| Formula | System | Theory | Remark | Activation barrier in the reverse direction [eV] |
|---|---|---|---|---|
| β-Si3N4(0001) surface with 6.0 NH2 and 6.0 NH groups per nm² | etch step (*N)2(*NH)Si(NH2) + HF(g) → (*N)(*NH)SiF(NH2) + *NH (HF breaking the Si-N back bond (to *N), with a neighbouring group of the surface as the proton's relay), 1.50 nm² cell | r²SCAN+rVV10 | this method missed its lab check on barriers | 1.47 |